Simulation summary

Task: estimate the DFT-PBE result for orthorhombic ZrFe₆Si₆ (zirconium iron silicide) (Cmmm) (uniaxial [11̄00] strain of +2.25%) (remark: doubtful).
Answer: longest Fe–neighbour distance in the first coordination sphere 2.594 Å and strain averaged over the two transverse directions -0.535 %

Task: estimate the DFT-PBE result for Fe5Ni2 (C2/m) (-2.4% biaxial strain in the (001) plane).
Answer: longest Fe–neighbour distance in the first coordination sphere 3.130 Å and out-of-plane strain normal to (001) 1.528 %